Simulation summary

The fluorine interstitial in Ti5VC6 (space group C2/m) was studied in r2SCAN, where its change of the cell's net moment with one F atom added equals 0.00 μB.